| Formula | Symmetry | System | Method | Remark | ⁹¹Zr isotropic hyperfine coupling constant [MHz] |
|---|---|---|---|---|---|
| monoclinic ZrO2 | P21/c | La on Zr's site, charge 0, spin 1/2, about C1 symmetry, nucleus: Zr with 7 O at 2.03 to 2.47 Å, 2.05 Å from the atom with the most spin | r2SCAN on HSE06 geometries | a lower, rearranged state exists; the isotropic part is numerically unsure by about 3 MHz; the isotropic part lacks core polarization; in a test radical the isotropic part was over 25% off the all-electron value | 11.4 |